Within transition-state theory on r2SCAN+rVV10 (no better than guessing on published processes), the initial uptake of tetraisopropoxohafnium after the inhibitor acetic acid (100 Pa; a full layer wherever it stays) on bare W(110) versus amorphous Si3N4 with 4.3 NH2 and 4.3 NH per nm² (precursor at 10 Pa) (remark: this method missed its lab check on sticking probabilities; first steps on ideal surfaces, not a film's selectivity; one patch of a glass that a learned potential made; the slab has a lower form; this approach missed its lab check on selectivity; uptake on W(110) is rough) is found to have a log10 uptake rate on W(110) minus log10 uptake rate on Si$_3$N$_4$ at 150 °C of -32.0, a log10 uptake rate on W(110) minus log10 uptake rate on Si$_3$N$_4$ at 250 °C of -25.8 and a log10 uptake rate on W(110) minus log10 uptake rate on Si$_3$N$_4$ at 350 °C of -21.6.